Calculated properties

We ran r2SCAN+rVV10 on monoclinic AgP2S6W [P2/c, No. 13] and found that its near-Fermi-level density of states (DOS, window half-width ≈ 0.4 eV) is 0.145 states/eV per atom.
We ran AM05 on orthorhombic NbO8Ta2Ti [C222, No. 21] and found that its near-Fermi-level density of states (DOS, window half-width ≈ 0.4 eV) is 0.387 states/eV per atom.
We ran MS-PBEl on TaMo3Se6Te2 [Cm] and found that its near-Fermi-level density of states (DOS, window half-width ≈ 0.4 eV) is 0.321 states/eV per atom.
When monoclinic Au2Bi2CoCu [C2/m, No. 12] is calculated with SOGGA, the near-Fermi-level density of states (DOS, window half-width ≈ 0.4 eV) is 0.694 states/eV per atom and the maximum site-projected spin moment is 1.122 μ_B.
We ran TASK on orthorhombic MoNbS8W2 [Pmm2, No. 25] (applied [001]–[100] shear of +2.4%) and found that its near-Fermi-level density of states (DOS, window half-width ≈ 0.4 eV) is 0.246 states/eV per atom.
When orthorhombic Cu3MgNi3Sc5 [Imm2, No. 44] is calculated with MS-B86bl, the near-Fermi-level density of states (DOS, window half-width ≈ 0.4 eV) is 0.640 states/eV per atom.
We ran DFT-r2SCAN on cubic AgFe2S4 [Fd-3m, No. 227] (remark: not the ground state) and found that its near-Fermi-level density of states (DOS, window half-width ≈ 0.4 eV) is 0.516 states/eV per atom, its degree of spin polarisation around EF is -62.27 % and its maximum site-projected spin moment is 1.667 μ_B.
When monoclinic C6Cr3Ti2W [C2/m, No. 12] (-3% strain applied along the [010] axis) is calculated with BEEF-vdW, the near-Fermi-level density of states (DOS, window half-width ≈ 0.4 eV) is 0.568 states/eV per atom, the degree of spin polarisation around EF is 34.38 % and the maximum site-projected spin moment is 1.601 μ_B.
When trigonal Ir3Ru3Ti2 [P-3m1, No. 164] is calculated with DFT-PBEsol, the near-Fermi-level density of states (DOS, window half-width ≈ 0.4 eV) is 1.018 states/eV per atom, the Voigt–Reuss–Hill shear modulus is 120.3 GPa, the E_VRH is 316.8 GPa, the elastic stiffness coefficient c11 is 463.1 GPa, the elastic stiffness coefficient c12 is 229.3 GPa and the elastic stiffness coefficient c13 is 188.2 GPa.
We ran DFT-r2SCAN on tetragonal Au9Cu2Mn [P4/mmm, No. 123] and found that its near-Fermi-level density of states (DOS, window half-width ≈ 0.4 eV) is 0.319 states/eV per atom, its degree of spin polarisation around EF is -17.05 % and its maximum site-projected spin moment is 4.314 μ_B.
We ran HISS on monoclinic CuPdRh6 [C2/m, No. 12] (biaxially strained by +1.5% in the (001) plane, cell otherwise fixed) and found that its near-Fermi-level density of states (DOS, window half-width ≈ 0.4 eV) is 0.801 states/eV per atom.
When triclinic C14H8CuAs6O2 [P-1, No. 2] (3 GPa) is calculated with SOGGA11, the near-Fermi-level density of states (DOS, window half-width ≈ 0.4 eV) is 0.100 states/eV per atom.
We ran DFT-PBEsol on ThCr2Si2-type Co2LaSi2 and found that its near-Fermi-level density of states (DOS, window half-width ≈ 0.4 eV) is 0.775 states/eV per atom.
When monoclinic AlCoNiSi2 [Cm, No. 8] is calculated with DFT-HSE06, the near-Fermi-level density of states (DOS, window half-width ≈ 0.4 eV) is 0.174 states/eV per atom.
When triclinic Cu13Pd2 [P-1, No. 2] (+1.5% (001) biaxial strain) is calculated with DFT-HSE06, the near-Fermi-level density of states (DOS, window half-width ≈ 0.4 eV) is 0.243 states/eV per atom.
We ran DFT-PBEsol on CoNiB [Aem2] and found that its near-Fermi-level density of states (DOS, window half-width ≈ 0.4 eV) is 1.005 states/eV per atom, its degree of spin polarisation around EF is -24.92 % and its maximum site-projected spin moment is 0.618 μ_B.